DFT results

BaNiPdO4 (Imma); r2SCAN+U; average QTAIM atomic volume of Ba: 24.6 Å3; average QTAIM atomic volume of Ni: 10.7 Å3; average QTAIM atomic volume of Pd: 12.0 Å3; average QTAIM atomic volume of O: 12.4 Å3